We ran QSGW on hexagonal BaBr2 (-3% uniaxial strain along [1-100]) and found that its calculated electronic band gap is 6.7 eV.

We ran LDA on Rb2Ag2SeTe (space group P-6m2) (-2% biaxial strain in the (10-10) plane) and found that its calculated electronic band gap is 0.0 eV.